First-principles data

When the CuI⁺ + CuI⁻ ion-pair channel in electron collisions with gas-phase [CuI]2 is calculated with ωB97M-V//ωB97X-D3(BJ) (remark: not checked against measurements), the thermochemical threshold energy at 0 K is 9.75 eV. We ran B2GP-PLYP-D3(BJ)//ωB97X-D3(BJ) on the gas-phase dissociative electron attachment e⁻ + AuCl(PMe3) → AuCl⁻ + PMe3 (remark: not checked against measurements) and found that its thermochemical threshold energy at 0 K is 1.17 eV. When the gas-phase dissociative electron attachment e⁻ + SnHMe → SnMe + H⁻ is calculated with PBE0-D3(BJ)//ωB97X-D3(BJ) (remark: not checked against measurements), the thermochemical threshold energy at 0 K is 1.91 eV. We ran CCSD(T)//ωB97X-D3(BJ) on electron-impact cracking of NbFCl gas to NbF⁺ + Cl + 2e⁻ (remark: not checked against measurements) and found that its thermochemical threshold energy at 0 K is 12.58 eV. We ran PBE0-D3(BJ)//ωB97X-D3(BJ) on the formation of the YCl2⁺/Cl⁻ ion pair in electron collisions with free YCl3 molecules (remark: not checked against measurements) and found that its thermochemical threshold energy at 0 K is 8.29 eV. When the gas-phase dissociative electron attachment e⁻ + Si(vinyl)Cl → SiCl⁻ + C2H3 is calculated with B2GP-PLYP-D3(BJ)//ωB97X-D3(BJ) (remark: not checked against measurements), the thermochemical threshold energy at 0 K is 2.43 eV. When dissociative electron ionization of gaseous Ir(allyl) to Ir⁺, an allyl radical and 2 electrons is calculated with PBE0-D3(BJ)//ωB97X-D3(BJ) (remark: not checked against measurements; includes a large, rough spin-orbit shift; a ground state's spin is unsure), the thermochemical threshold energy at 0 K is 11.86 eV. We ran r2SCAN-D4//ωB97X-D3(BJ) on the gas-phase dissociative electron attachment e⁻ + HfMe(OMe) → HfMe + OCH3⁻ (remark: not checked against measurements) and found that its thermochemical threshold energy at 0 K is 3.47 eV.